According to r²SCAN, the (001) surface of Ag2CuP4O12 (C2/c) (ending in O over O and P, from the bulk band edges) has an EA of 6.7 eV. According to HSE, Be on B's site in Na2BeB2O5 (C2/c) (remark: further charges may be stable) has a charge-state transition level (−1/0) referenced to the VBM of 1.73 eV and a charge-state transition level (−1/0) under the CBM of 5.03 eV. At the r2SCAN+rVV10 with HSE06 band edges level, a $\mathrm{Y_{Ba}}$ center in rock-salt barium selenide (Fm-3m) (at the defect's most favorable μ limit) shows a formation energy at the VBM for charge state +1 of -2.29 eV and a formation energy at the VBM for charge state 0 of 0.48 eV. According to r2SCAN+rVV10, the (112) surface of CuAu-I ordered InGaAs2 (P-4m2) (ending in As over InGa, from the bulk band edges) has an EA of 4.7 eV. At the HSE level, Si on Al's site in InAl3P4 (P-43m) shows a charge-state transition level (0/+1) referenced to the VBM of 2.33 eV and a charge-state transition level (0/+1) under the CBM of 0.08 eV. At the r²SCAN level, the (10-10) surface of Sc$_2$Co$_{12}$P$_7$ (P-6) (terminated by Co over P, Co and Co and, on the other side, terminated by Co over P and Sc) shows an average surface energy of 2.01 J/m2 and an average isotropic surface stress (positive = tensile) of 0.4 N/m. According to r2SCAN+rVV10, ZnMoO$_4$ (zinc molybdate) (C2/c) has a single-layer electron affinity of 4.62 eV, an overall nucleus-to-nucleus thickness of the 2D sheet of 4.44 Å, a bulk interlayer spacing of 6.16 Å and a shortest interlayer contact of 2.75 Å. At the r2SCAN+rVV10 with HSE06 band edges level, a $\mathrm{Tb_{Bi}}$ center in orthorhombic BiSbSe$_3$ (Pnma) (remark: 4f levels left out) shows a charge-state transition level (0/+2) referenced to the VBM of 0.39 eV and a charge-state transition level (0/+2) under the CBM of 0.94 eV.